First-principles data

With r²SCAN+rVV10 with HSE06 band edges, we obtain for a v(Se) center in BiSb3Se6 in P21/m (Wyckoff 2e, x = 0.59, y = 0.25, z = 0.91) (remark: further charges may be stable) an E_ZPL (hole capture, initial charge 0) of 0.47 eV, an E_rel (h⁺ capture at q = 0) of 0.32 eV, an average vibrational quantum for hole capture by a center of charge 0 of 12 meV, a Huang–Rhys factor S (lower bound, hole capture, q = 0) of 25.9 and a classical hole capture barrier from the configuration coordinate diagram (initial charge 0) of 0.02 eV. With DD-RSH-CAM, we obtain for a Ta(i) center in monoclinic hafnium oxide in P21/c an E_ZPL (hole capture, initial charge +3) of 3.68 eV, an E_rel (h⁺ capture at q = +3) of 1.14 eV, a photoluminescence peak energy for radiative recombination of a valence-band hole with the defect in charge state +3 of 2.54 eV and a photoluminescence linewidth at 300 K for recombination of a valence-band hole with the defect in charge state +3 of 0.68 eV. With r²SCAN with HSE06 band edges, we obtain for an O(i) center in Ba4Sn3O10 in I4/mmm (remark: further charges may be stable) a ZPL position for electron capture by a center of charge +1 of 2.15 eV, a reorganization energy for electron capture by the q = +1 defect of 0.84 eV, an average phonon energy for electron capture in charge state +1 of 90 meV, a lower bound on the Huang–Rhys factor S for electron capture in charge state +1 of 9.3, a classical activation energy for non-radiative electron capture by a centre of charge +1 of 0.51 eV and a luminescence peak if a centre of charge +1 captures an electron radiatively of 1.31 eV. With r²SCAN+rVV10 with HSE06 band edges, we obtain for a Sb(Sn) center in SrSn2Cl6·5H2O in C2/c an E_ZPL (hole capture, initial charge -1) of 2.49 eV, an E_rel (h⁺ capture at q = -1) of 1.36 eV, an average vibrational quantum for hole capture by a center of charge -1 of 31 meV, a classical hole capture barrier from the configuration coordinate diagram (initial charge -1) of 0.24 eV, a photoluminescence peak energy for radiative recombination of a valence-band hole with the defect in charge state -1 of 1.14 eV and a photoluminescence linewidth at 300 K for recombination of a valence-band hole with the defect in charge state -1 of 0.66 eV. Calculations on a Zn(i) center in ilmenite-type zinc metatitanate in R-3 with HSE06 (remark: further charges may be stable) yield an E_ZPL (hole capture, initial charge +1) of 3.85 eV, an E_rel (h⁺ capture at q = +1) of 0.87 eV, an average vibrational quantum for hole capture by a center of charge +1 of 78 meV, a Huang–Rhys factor S (lower bound, hole capture, q = +1) of 11.2, a classical hole capture barrier from the configuration coordinate diagram (initial charge +1) of 2.58 eV and a photoluminescence peak energy for radiative recombination of a valence-band hole with the defect in charge state +1 of 2.99 eV. Calculations on a v(Zn) center in 6H-zinc sulfide in P63mc (Wyckoff site 2b, x = 1/3, y = 2/3, z = 0.83) with r²SCAN with HSE06 band edges (remark: further charges may be stable) yield a ZPL position for electron capture by a center of charge -1 of 2.18 eV, a reorganization energy for electron capture by the q = -1 defect of 0.39 eV, an average phonon energy for electron capture in charge state -1 of 27 meV, a lower bound on the Huang–Rhys factor S for electron capture in charge state -1 of 14.2, a classical activation energy for non-radiative electron capture by a centre of charge -1 of 2.05 eV and a luminescence peak if a centre of charge -1 captures an electron radiatively of 1.79 eV. Calculations on a Sr(i) center in SrAs2O6 in P-31m with r²SCAN with HSE06 band edges (remark: further charges may be stable) yield an E_ZPL (hole capture, initial charge 0) of 3.46 eV, an E_rel (h⁺ capture at q = 0) of 1.21 eV, an average vibrational quantum for hole capture by a center of charge 0 of 52 meV, a Huang–Rhys factor S (lower bound, hole capture, q = 0) of 23.1, a classical hole capture barrier from the configuration coordinate diagram (initial charge 0) of 1.05 eV and a photoluminescence peak energy for radiative recombination of a valence-band hole with the defect in charge state 0 of 2.25 eV. With r²SCAN+rVV10 with HSE06 band edges, we obtain for V on Sn's site in Cd2Sn2AsP3 in C2 an E_ZPL (hole capture, initial charge -1) of 0.67 eV, an E_rel (h⁺ capture at q = -1) of 0.10 eV, a photoluminescence peak energy for radiative recombination of a valence-band hole with the defect in charge state -1 of 0.56 eV and a photoluminescence linewidth at 300 K for recombination of a valence-band hole with the defect in charge state -1 of 0.17 eV. With r²SCAN+rVV10 with HSE06 band edges, we obtain for a Li(Cd) center in ordered Mg0.5Cd0.5Se in R3m (remark: further charges may be stable) a ZPL position for electron capture by a center of charge 0 of 1.83 eV, a reorganization energy for electron capture by the q = 0 defect of 0.56 eV, an average phonon energy for electron capture in charge state 0 of 29 meV, a lower bound on the Huang–Rhys factor S for electron capture in charge state 0 of 19.3, a classical activation energy for non-radiative electron capture by a centre of charge 0 of 0.73 eV and a luminescence peak if a centre of charge 0 captures an electron radiatively of 1.28 eV. With r²SCAN with HSE06 band edges, we obtain for an O(i) center in takedaite (calcium orthoborate) a ZPL position for electron capture by a center of charge -1 of 3.90 eV, a reorganization energy for electron capture by the q = -1 defect of 2.06 eV, an average phonon energy for electron capture in charge state -1 of 64 meV, a classical activation energy for non-radiative electron capture by a centre of charge -1 of 0.41 eV, a luminescence peak if a centre of charge -1 captures an electron radiatively of 1.84 eV and a 300 K emission peak width (FWHM) for capture of a CBM electron by the -1 charge state of 0.93 eV. With r²SCAN with HSE06 band edges, we obtain for a F(O) center in melilite-type Ba2MgGe2O7 (Wyckoff 4e, x = 0.36, y = 0.86, z = 0.73) an E_ZPL (hole capture, initial charge -1) of 3.71 eV, an E_rel (h⁺ capture at q = -1) of 1.43 eV, an average vibrational quantum for hole capture by a center of charge -1 of 52 meV, a Huang–Rhys factor S (lower bound, hole capture, q = -1) of 27.5, a classical hole capture barrier from the configuration coordinate diagram (initial charge -1) of 0.90 eV and a photoluminescence peak energy for radiative recombination of a valence-band hole with the defect in charge state -1 of 2.28 eV. Calculations on a Ru(i) center in B-tantalum pentoxide with DD-RSH-CAM (remark: further charges may be stable) yield an E_ZPL (hole capture, initial charge +2) of 2.89 eV, an E_rel (h⁺ capture at q = +2) of 1.07 eV, an average vibrational quantum for hole capture by a center of charge +2 of 64 meV, a Huang–Rhys factor S (lower bound, hole capture, q = +2) of 16.7, a classical hole capture barrier from the configuration coordinate diagram (initial charge +2) of 0.78 eV and a photoluminescence peak energy for radiative recombination of a valence-band hole with the defect in charge state +2 of 1.82 eV.